DFT results

wurtzite gallium(III) nitride, nearest-neighbor Be_Ga–Be_Ga pair, charge -1, spin 1/2, about Cs symmetry, nucleus: Ga with 4 N at 1.93 to 1.98 Å, 2.88 Å from the atom with the most spin by r2SCAN on HSE06 geometries (remark: the isotropic part lacks core polarization; in a test radical the isotropic part was over 25% off the all-electron value) => Fermi contact term for ⁶⁹Ga -8.83 MHz, b(⁶⁹Ga) (axial hf term, A∥ = a + 2b) 0.18 MHz